- Y4GaTeSe2 (space group P2/m), neutral Ga-on-Te antisite, 32-atom cell: r2SCAN meta-GGA average displacement of first-nearest-neighbor atoms away from the defect site -0.162 angstrom, maximum host-atom displacement Δr_max 0.191 angstrom
- Al7P2As3Sb2 (space group R3m), neutral P vacancy (site 2 of 2), 56-atom cell: r2SCAN meta-GGA average displacement of first-nearest-neighbor atoms away from the defect site -0.323 angstrom, maximum host-atom displacement Δr_max 1.132 angstrom
- BaGeAs2O8 (space group C2/m), neutral As vacancy, 36-atom cell: HSE06 hybrid DFT average displacement of first-nearest-neighbor atoms away from the defect site -0.387 angstrom, maximum host-atom displacement Δr_max 1.777 angstrom
- rhombohedral Nb₂Cr₃Co (space group R3̄m, rhombohedral), neutral antisite cobalt on the niobium sublattice, 24 atoms/cell: DFT (PBEsol) average displacement of first-nearest-neighbor atoms away from the defect site -0.043 angstrom, maximum host-atom displacement Δr_max 0.111 angstrom
- monoclinic ordered InP₀.₁₂₅As₀.₈₇₅ (space group Pm, monoclinic), neutral antisite phosphorus on the arsenic sublattice (site 2 of 7), 32 atoms/cell: r2SCAN meta-GGA average displacement of first-nearest-neighbor atoms away from the defect site -0.053 angstrom, maximum host-atom displacement Δr_max 0.062 angstrom
- trigonal Mo₄SSe₅Te₂ (space group P3m1, trigonal), neutral molybdenum vacancy defect (site 4 of 4), 36 atoms/cell: r2SCAN+D3(BJ) average displacement of first-nearest-neighbor atoms away from the defect site 0.010 angstrom, maximum host-atom displacement Δr_max 0.228 angstrom
- tetragonal CaLa₄Te₅ (space group I4/mmm, tetragonal), neutral antisite lanthanum on the tellurium sublattice (next to 4 Ca and 2 La), 50 atoms/cell: r2SCAN meta-GGA average displacement of first-nearest-neighbor atoms away from the defect site 0.161 angstrom, maximum host-atom displacement Δr_max 0.568 angstrom
- rhombohedral Nb₂GaC (niobium gallium carbide) (space group R3̄m, rhombohedral), neutral niobium vacancy defect, 28 atoms/cell: r2SCAN meta-GGA average displacement of first-nearest-neighbor atoms away from the defect site 0.029 angstrom, maximum host-atom displacement Δr_max 0.121 angstrom